m-HfO2, carbon replacing oxygen neighboring lanthanum replacing hafnium, O sublattice position coordinated by 4 Hf atoms, mean separation 2.20 Å, total spin magnetization 1 μB (charge state -2), 0 μB (charge state -3), metastable state of the -3 defect; r2SCAN (remark: the pair isn't bound at some charges; such values missed their lab check); Franck–Condon shift d_FC in charge state -2, from the geometry of charge state -3 0.90 eV; Huang–Rhys factor on the q = -2 potential energy surface, starting from the q = -3 structure 27; effective harmonic phonon energy of the q = -2 potential energy curve in the -2/-3 configuration coordinate diagram 26 meV; Franck–Condon shift d_FC in charge state -3, from the geometry of charge state -2 0.88 eV; Huang–Rhys factor on the q = -3 potential energy surface, starting from the q = -2 structure 26; effective harmonic phonon energy of the q = -3 potential energy curve in the -2/-3 configuration coordinate diagram 26 meV
the reaction CHCHO* → HCO* + CH* on Ir(100); RPBE//rev-vdW-DF2 (remark: not checked against measurements); reaction energy with each species adsorbed separately -0.60 eV
non-crystalline Ga-Zn oxide of metal composition Ga:Zn = 1:1, O atom (bonded to 1 Ga and 3 Zn; 3.87 Å from the defect) at interstitial H (charge +1; as a hydroxyl; nearest metals Ga at 2.4 Å, Zn at 2.7 Å, Ga at 2.8 Å, Zn at 2.8 Å and Ga at 3.4 Å); r2SCAN (remark: such values missed their lab check; a learned potential made the glass); C_Q (e²qQ/h) of ¹⁷O -2.79 MHz; η_Q 0.47
AlN(10-10) surface with one NH2 bonded to each topmost Al atom and one H to each topmost N atom, reaction N-H* + ZrCl4 → N-ZrCl3* + HCl (first ligand exchange), simulation cell of area 0.93 nm²; r2SCAN+rVV10 (remark: other bonds change too); length of the new zirconium–nitrogen bond in the reaction product 1.96 angstrom
AbbA/CaaC/BccB/CbbC-stacked 4-layer GaSe, atomic planes listed from the bottom, A/B/C for anions and a/b/c for cations; LDA (remark: not checked against measurements); perpendicular separation of neighbouring atomic planes across the gap between layers 1 and 2 from the bottom 3.097 angstrom; perpendicular separation of neighbouring atomic planes across the gap between layers 2 and 3 from the bottom 3.096 angstrom; perpendicular separation of neighbouring atomic planes across the gap between layers 3 and 4 from the bottom 3.145 angstrom
substrate-free cubic CeO2 film (Fm-3m fluorite phase, (110) orientation, 8 cation layers), adsorbate density 2 HCl/42 Å² on each face; PBEsol on r2SCAN+rVV10 geometries (remark: not checked against measurements; sensitive to the arrangement of H); magnitude of the vacuum-level step across the film 0.19 eV
bare NiAl(110) surface, ordered monolayer of the amine C12H27N (R-NH2 → RNH2*, R = dodecyl), coverage 3.46 molecules nm⁻², 2 per surface cell; BEEF-vdW on rev-vdW-DF2 geometries (remark: not checked against measurements); ΔE_rxn per molecule (vs uncoated surface + gas, negative if favourable) -1.18 eV; substrate workfunction (WF) before SAM deposition 4.91 eV
clean anatase-TiO2(101) slab, F atom (bonded to Cl, and to Ti of the surface; one of 2 alike) of intact adsorbed ClF3, surface coverage 0.86 nm⁻²; HSE06 ΔSCF on r2SCAN+rVV10 geometries (remark: not checked against measurements; at best metastable, as a reacted form is lower; less sure, as electrons probably drifted into a level that the hole pulls down); F 1s core-electron binding-energy shift relative to molecular ClF3 in the gas phase, F bound to Cl at 1.71 Å -1.69 eV
sulfur segregated at the Ir(111)∥N-terminated wz-AlN(000-1) coincidence interface, one solute atom per 0.77 nm², with AlN strained 1% and 1% to fit a 4:3 surface-cell match at 30° rotation; r2SCAN (remark: this method missed its lab check; an idealized interface, with no sites tried inside the AlN; the fracture surfaces are metastable; includes a transfer of charge that parted faces wouldn't have); Rice-Wang change in work of separation per solute atom, solute on the AlN fracture surface (negative if embrittling) -1.02 eV; areal change in work of separation caused by the solute (negative if embrittling), solute on the AlN fracture surface -0.21 J m-2
non-crystalline In–Ga–Zn oxide with [In]:[Ga]:[Zn] = 1:2:1, nearest metal to an H on metal at an O vacancy holding one H (charge -1; with two electrons trapped on metals); HSE06 ΔSCF on r2SCAN geometries (remark: not checked against measurements; a learned potential made the glass; some sites may ionize in a larger cell; some sites include a lasting rearrangement of the glass; most sites are probably less stable than at charge +1); Zn 2p XPS BE shift variability between sites where the probed atom is Zn (1 SD, n = 9) 0.25 eV
V2AlC (P63/mmc), (0001) surface, MAX-phase structure, 26.2 Å slab, relaxed in the 1×1 cell, cut between atomic planes 2.15 Å apart, with V outermost on one side and Al on the other, on the side cut with V outermost, for the V atom 2.21 Å below the outermost atom; r2SCAN (remark: r2SCAN probably overstates the clean faces' magnetism); outward displacement from the ideal bulk position 0.00 angstrom; in-plane displacement from the bulk position 0.00 angstrom; partial charge from Bader analysis 0.99 e; minimum V-C distance 2.024 angstrom; on-site magnetic moment m 0.05 μ_B
Al2O3 on InGaZnO4 (both amorphous), O atom (bonded to 1 Al at 1.76 Å and 2 In at 2.05 to 2.16 Å; 4.2 Å from the defect's centre; 2.0 Å into the amorphous InGaZnO4 from the interface) at an O vacancy with added 2 Cl (charge 0; 0.9 Å into the amorphous InGaZnO4 from the interface) in a stack; HSE06 ΔSCF (remark: atoms' shifts narrowly missed their lab check; one small model of the interface; includes a wider rearrangement of the stack); O 1s core-level shift relative to the same atom in the defect-free structure 0.48 eV
Zr_Ta substitutional defect in amorphous Ta50Si20N30, unweighted average over sites; RPBE on r2SCAN geometries (remark: not checked against measurements; a learned potential made the glass; some hops end in hardly any well; sites were chosen for an easy hop of the host's atom); activation barrier for a jump into an adjacent vacant Ta site 1.26 eV
first-order saddle point on the gas-phase ligand-exchange pathway from RhCl3 + SiH2I2 to RhCl2I + SiH2ClI, on the S = 1 surface; ωB97X-D3(BJ); bond-forming Si···Cl distance 2.31 angstrom; Mayer bond order of the forming Si-Cl bond 0.69
Ge4Se3S (P-1), interstitial silver atom, ordered phase of the alloy; DD-RSH-CAM (remark: a lower state may be missing; less sure for a partly filled d or f shell; this method missed its lab check); (+/−) defect level above the top of the valence band 1.02 eV; (+/−) defect level below the bottom of the conduction band 0.40 eV
4H-SiC, carbon-on-silicon antisite neighboring vanadium replacing silicon, 4H polytype, charge -1, spin 1, on the quasi-cubic site of Si and the quasi-cubic site of Si, about C1 symmetry, nucleus: C with 4 C at 1.61 to 1.68 Å, part of the defect, 3.06 Å from the atom with the most spin; PBEsol on HSE06 geometries; ¹³C isotropic hyperfine parameter a_iso 30.6 MHz; ¹³C anisotropic hyperfine parameter b (A∥ = a + 2b) 1.03 MHz; atomic spin population (Voronoi partitioning) 0.023 electrons